Calculated properties

Sc3AlO (No. 65) | DFT-r2SCAN | real part of the relative permittivity at 633 nm 3.6 | optical dielectric constant (imaginary part, 633 nm) 19
Ca8Mg2Cu (C2/m) | DFT-r2SCAN | real part of the relative permittivity at 633 nm -8.1 | optical dielectric constant (imaginary part, 633 nm) 5.3
Cs3YTh2S6 (No. 12) | r2SCAN+rVV10 | real part of the relative permittivity at 633 nm 2.7 | optical dielectric constant (imaginary part, 633 nm) 2.1
RhPdPt (No. 156) | DFT-r2SCAN | real part of the relative permittivity at 633 nm -25 | optical dielectric constant (imaginary part, 633 nm) 24